Crystal & Symmetry & Case & Method & E$_{vac}$ − E$_{F}$ [eV] & experiment \\
\hline
intermetallic YScCu$_{4}$ (110) & F$\bar{4}$3m, no. 216 & - & r²SCAN & 3.6 & - \\
intermetallic TiPd$_{4}$Zn$_{3}$ (12$\bar{2}$) & P2$_{1}$/m, no. 11 & - & r²SCAN & 4.7 & - \\
intermetallic Sc$_{4}$Cu$_{7}$Be (10$\bar{1}$1) & P$\bar{3}$m1, no. 164 & - & r²SCAN & 3.2 & - \\
barium nickel germanide (Ba$_{2}$NiGe$_{2}$) & Cmmm, no. 65 & (130) slab, spin polarisation off & r²SCAN & 2.2 & - \\
intermetallic Zr$_{6}$Pd$_{2}$Ag (107) & I4/mmm, no. 139 & - & r²SCAN & 3.6 & - \\
fcc lanthanum (111) & Fm$\bar{3}$m, no. 225 & - & r²SCAN & 3.2 & La (α, hexagonal, P63/mmc): work function = 3.5 eV \\
intermetallic Ta$_{4}$PtZn$_{2}$ (112) & Cmmm, no. 65 & - & r²SCAN & 4.3 & - \\
lanthanum magnesium germanide (La$_{4}$Mg$_{7}$Ge$_{6}$) & C2/m, no. 12 & (100) slab & r²SCAN & 3.1 & - \\
Ta$_{5}$C$_{3}$N$_{3}$ (13$\bar{3}$) & C2/m, no. 12 & - & r²SCAN & 3.5 & - \\
thorium germanide (ThGe) & P6$_{3}$/mmc, no. 194 & (10$\bar{1}$0) slab & r²SCAN & 3.1 & - \\
scandium tin nitride (Sc$_{18}$Sn$_{4}$N$_{17}$) & R$\bar{3}$m, no. 166 & (0001) slab & r2SCAN+rVV10 & 3.8 & - \\
Ni2Pt7Zn7Ga2 & Cmmm & (331) surface, no spin & r²SCAN & 5.0 & - \\
vanadium gold carbide (V$_{4}$Au$_{2}$C$_{3}$) & P$\bar{3}$m1, no. 164 & (0001) slab & r²SCAN & 4.6 & - \\
Zr$_{3}$AlGe$_{2}$Si$_{3}$ (001) & Cmcm, no. 63 & - & r²SCAN & 4.2 & - \\
Ni2GaAl & Fm-3m & (331) surface, no spin & r²SCAN & 4.7 & - \\
iron gallium boride (Fe$_{2}$GaB$_{2}$) & Cmmm, no. 65 & (101) slab & r²SCAN & 4.6 & - \\
intermetallic BaYPt$_{2}$ (001) & Pmmn, no. 59 & - & r²SCAN & 1.7 & - \\
intermetallic RhHg$_{4}$ (110) & Im$\bar{3}$m, no. 229 & - & r2SCAN+rVV10 & 3.9 & - \\
Hf2ReCo & Fm-3m & (331) surface & r²SCAN & 4.1 & - \\
zirconium iron silicide (ZrFe$_{4}$Si$_{2}$) & Pnnm, no. 58 & (010) slab & r²SCAN & 3.8 & - \\
Sr2FeO4 & I4/mmm & (001) surface & r²SCAN & 2.5 & - \\
rubidium chromium selenide (Rb$_{3}$CrSe$_{4}$) & Pnma, no. 62 & (001) slab & r2SCAN+rVV10 & 3.6 & - \\
intermetallic ZrAuZn (10$\bar{1}$3) & P6$_{3}$/mmc, no. 194 & - & r²SCAN & 4.0 & - \\
intermetallic Co$_{5}$Pt$_{4}$ (301) & I4/mmm, no. 139 & - & r²SCAN & 5.1 & - \\
Y3Cu2Al9 & Immm & (121) surface & r²SCAN & 4.1 & - \\
silver copper oxide (AgCu$_{2}$O$_{4}$) & P2$_{1}$/c, no. 14 & (11$\bar{1}$) slab & r²SCAN & 6.2 & - \\
Y2Pb3O2 & I4/mmm & (001) surface & r²SCAN & 4.1 & - \\
intermetallic NiGa$_{3}$ (10$\bar{1}$0) & P$\bar{3}$m1, no. 164 & spin polarisation off & r²SCAN & 4.3 & - \\
Ta2NbW4Re2 & I4/mmm & (112) surface & r²SCAN & 4.5 & - \\
intermetallic SrRhGa$_{4}$ (012) & Pmma, no. 51 & - & r²SCAN & 3.8 & - \\
zirconium cobalt silicide (ZrCo$_{2}$Si$_{2}$) & Pbcm, no. 57 & (100) slab & r²SCAN & 4.9 & - \\
S-phase MgCuAl$_{2}$ (170) & - & - & r²SCAN & 3.8 & - \\